compound  space group  system  method  thermoelectric power factor (PF) anisotropy ratio, best/worst axis, with hole doping optimized for the best axis (AMSET, T = 300 K)  figure of merit zT at 300 K and optimal hole doping, using an assumed value of κ$_{l}$  hole deformation potential Ξ$_{h}$ [eV]  high-frequency dielectric constant used as input to AMSET  effective polar-optical-phonon (POP) energy [meV]
Mg2WO5  Cmcm  temperature: 300, carriers: holes, doping: 19  DFT (r2SCAN)  7.4  0.15  1.3  3.9  63